{"formula": "cubic intermetallic YAuPb", "sg": "F-43m", "case": "(100) surface plane", "xc": "r2SCAN+rVV10", "vacuum work function [eV]": 3.69}
{"formula": "rhombohedral gold molybdenum sulfide (AuMo6S8)", "sg": "R-3", "case": "(11-20) surface plane", "xc": "r2SCAN meta-GGA", "vacuum work function [eV]": 5.42}
{"formula": "trigonal ZnSbAsO6", "sg": "P312", "xc": "r2SCAN meta-GGA", "calculated smallest direct gap [eV]": 2.76}
{"formula": "tetragonal mercury thorium nitride (HgTh2N2)", "sg": "I4/mmm", "xc": "r2SCAN meta-GGA", "total magnetic moment per atom [μB/atom]": 0.00}